Within r2SCAN meta-GGA, KYPt4 in R-3m is found to have a net moment of 0.00 μB/atom.
Within r2SCAN meta-GGA, LiAg24Ca7F48 in Cm is found to have an energy of formation of -2.02 eV/atom.
Within r2SCAN meta-GGA, AgIn3As2Se2 in P-4m2 is found to have an electronic permittivity by r2SCAN of 11.59.
LuBi3O6 in Cm (element: O, temperature: 1200, vacancies: 2) was studied in PET-MAD, by classical dynamics, where its log10 of O's tracer diffusion coefficient (or its upper limit) at 1200 K with 2% of its sites empty, in dynamics under a universal potential equals -5.10 cm²/s, its log10 of O's ionic conductivity (or its upper limit) at 1200 K with 2% of its sites empty, in dynamics under a universal potential equals 0.29 S/cm and its activation energy of O's diffusion with 2% of its sites empty, in dynamics under a universal potential equals 0.40 eV.
Within DFT (PBEsol), TiCrCo2Si2 in Pmn21 is found to have a net moment of 0.00 μB/atom.
Ga15TcON15 in Cm was studied in r2SCAN meta-GGA, where its shear modulus equals 97 GPa and its Young's modulus equals 249 GPa.
Mn3MoN4 in P63/mmc was studied in r2SCAN meta-GGA, where its largest atomic moment equals 3.59 μB, its magnetisation equals 0.00 T, its size of the spin polarisation at Fermi level equals 0.00 % and its lead of parallel spins over the best other order equals -180 meV per magnetic atom.
ZnBeSe2 in I-42d was studied in HSE06 hybrid DFT, where its calculated least direct gap equals 3.60 eV, its calculated band gap with spin-orbit coupling equals 3.46 eV, its density equals 4.86 g/cm³ and its energy above competing phases equals 13 meV/atom.
Within r2SCAN+rVV10, zircon-type HoVO4 is found to have a shear modulus of 56 GPa and a Young's modulus of 151 GPa.
Within HSE06 hybrid DFT, BaCO3·H2O in Ama2 is found to have a calculated least direct gap of 6.53 eV.
Within HSEsol, Li2SrBr4 in P4122 is found to have a calculated least direct gap of 5.75 eV, a density of 3.54 g/cm³ and an energy above competing phases of 39 meV/atom.
TiNi5Te2 in I4/mmm was studied in r2SCAN meta-GGA, where its net moment equals 0.00 μB/atom.